DFT results

4H-SiC, Al–P complex (Al(Si)–P(C)), most stable geometry for each charge state by r2SCAN (remark: not checked against measurements) => lowest principal value of the elastic dipole (positive if it expands the crystal) (charge 0) 18.1 eV, middle principal value of the elastic dipole (positive if it expands the crystal) (charge 0) 22.4 eV, highest principal value of the elastic dipole (positive if it expands the crystal) (charge 0) 22.4 eV
clean (110) face of GaP, reaction As (adatom) + P (top layer) → As (top layer) + P (adatom) (an adatom's exchange into the top layer), 1.25 nm² simulation cell by HSE06-D3(BJ)//r2SCAN+rVV10 (remark: not checked against measurements) => activation barrier 0.89 eV, reverse barrier 0.56 eV
Ti5Si3 (P63/mcm), Br migration by the interstitial mechanism by r2SCAN (remark: not checked against measurements) => migration barrier for diffusion along [001] (without zero-point energy) 2.81 eV, migration barrier for diffusion along [001] (with zero-point energy) 2.80 eV
non-crystalline Ga-Zn oxide of metal composition Ga:Zn = 1:2, O atom (bonded to 1 Ga and 2 Zn; 2.62 Å from the defect) at interstitial H (charge -1; as H on metal; nearest metals Ga at 1.7 Å, Zn at 1.7 Å, Ga at 2.6 Å, Zn at 2.9 Å and Zn at 3.3 Å) by HSE06 on r2SCAN geometries (remark: such values missed their lab check; a learned potential made the glass; usually not the lowest form at this charge) => quadrupole coupling C_Q of ¹⁷O 5.34 MHz
one Re atom on free-standing monolayer 1H-WSe2 with a vacancy of one W and three of its Se neighbours (cut from the upper face), where it lands from above by r2SCAN+rVV10 (remark: this method missed its lab check) => height above the sheet's mid-plane -0.14 Å
clean Ta(110) surface, Ga atom (in C2H6Ga; bonded to 2 C, and to 4 Ta of the surface) of the adsorbed product of the step GaMe3 → GaMe2* + Me*, 0.81 nm⁻² coverage by r2SCAN on r2SCAN+rVV10 geometries (remark: the product may have lower forms) => Bader charge of Ga (ground state) 0.33 e, Bader charge of Ga (with the core hole, counting its charge) 0.20 e, adsorbate's gain of Bader electrons with the core hole (which overstates the charge transfer) 1.04
short-circuited Rh/PbTiO3/Rh heterostructure (tetragonal P4mm film, all layers (001)-oriented), 16 cation planes thick, ending in TiO2 below and PbO above, fcc Rh strained to fit the film, abrupt single-domain model by TASK on r2SCAN+rVV10 geometries (remark: not checked against measurements; carriers spilled into the film in r2SCAN+rVV10, so barriers and fields reflect a pinned band edge, not the interface) => difference between the polarities in the two interfaces' mean electron barrier (polarized up minus down) 0.72 eV
(0001)-oriented α-Al2O3 with its surface hydroxylated to 15.3 bridging OH per nm², Al atom (bonded to 3 C, and to O of the surface) of intact adsorbed Al(iBu)3, 0.73 nm⁻² coverage by r2SCAN ΔSCF on r2SCAN+rVV10 geometries (remark: its lab check passed, but had no case like this) => core-level Al 2p3/2 binding-energy shift (relative to the substrate's own line) -0.85 eV, initial-state part of the Al 2p3/2 shift (relative to the substrate's own line) -0.68 eV, final-state (screening) part of the Al 2p3/2 shift (relative to the substrate's own line) -0.17 eV
Mo3Al (Pm-3n, no. 223), vacancy-mediated migration of Sb, initial configuration Sb on Mo site plus V(Mo), ground-state pair has Sb shifted to the Al site by RPBE on r2SCAN geometries (remark: not checked against measurements; the host rearranges differently round the pair and the lone vacancy) => solute-vacancy binding energy (positive if they attract) 1.62 eV
diamond cubic Si, Bi-vacancy complex (Bi(Si)–V(Si)), charge 0, spin 1/2, about Cs symmetry, nucleus: Si with 3 Si at 2.34 to 2.35 Å and 1 Bi at 2.71 Å, 4.52 Å from the atom with the most spin, mean of 2 alike by r2SCAN on HSE06 geometries (remark: the ground state is unsure; may be spin-contaminated; the isotropic part lacks core polarization) => isotropic ²⁹Si hyperfine coupling a -50.9 MHz, axial ²⁹Si hyperfine coupling b (A∥ = a + 2b) -11.2 MHz
the gas-phase ligand exchange AlH(CH3)2 + SnCl4 → AlH(CH3)Cl + Sn(CH3)Cl3 by r2SCAN-D4//ωB97X-D3(BJ) (remark: not checked against measurements) => reaction enthalpy at 298 K -101.1 kJ/mol
rocksalt PbSe, Ga on the Pb site by r2SCAN+rVV10 => Bader charge of the Ga atom (defect charge +1) 1.10 e, Bader charge of the Ga atom (defect charge -1) 0.54 e